DFT results

| Formula | Space group | System | Functional | Remark | Result | experiment |
|---|---|---|---|---|---|---|
| PdPtB | Fdd2 | - | r2SCAN | - | V/N 12.7 Å^3/atom | - |
| fluorite CdF2 | Fm-3m | - | rev-vdW-DF2 | - | E_f -2.27 eV atom⁻¹ | formation enthalpy -700.4 kJ/mol (298 K, fluorine bomb calorimetry) |
| tetragonal magnesium manganese telluride MgMnTe2 | I-42d, #122 | temperature: 300 | r2SCAN | without scattering by spins | lattice contribution to the thermal conductivity at 300 K, maximized over direction (Boltzmann equation, r2SCAN functional) 12.32 W m-1 K-1; isotopically pure average lattice thermal conductivity at 300 K (r2SCAN, BTE) 12.53 W m-1 K-1; aa component of the lattice thermal conductivity tensor at 300 K (BTE with r2SCAN force constants) 12.32 W m-1 K-1; lattice thermal conductivity along the b axis at 300 K (BTE, r2SCAN) 12.32 W m-1 K-1; lattice thermal conductivity κL in the c direction at 300 K from the phonon BTE with the r2SCAN functional 11.89 W m-1 K-1 | - |
| zinc-blende magnesium selenide | - | - | G0W0 with spin-orbit coupling | - | theoretical Eg 4.44 eV | band gap 4.05 eV (zinc blende, 300 K) |